## trigonal ReMoW₂Se₈ (P3m1), under uniaxial strain of -2% in the [11̄00] direction
PBE+D3(BJ) results
N(E) within ~0.4 eV of E_F: 0.245 states/eV per atom
largest atomic spin magnetic moment: 0.000 Bohr magnetons
E_strain: 4.192 meV per atom
axial stress under uniaxial loading (tensile positive): -3.273 GPa

## hexagonal Ga₃Hf₅ (P6₃/mcm)
r2SCAN meta-GGA results
N(E) within ~0.4 eV of E_F: 0.624 states/eV per atom

## W2TiRuO8 (P2/m), +3% biaxial strain in the (001) plane, other dimensions held
r2SCAN meta-GGA results
N(E) within ~0.4 eV of E_F: 0.440 states/eV per atom

## orthorhombic ReNb₂WS₈ (Pmm2)
r2SCAN+rVV10 results
N(E) within ~0.4 eV of E_F: 0.250 states/eV per atom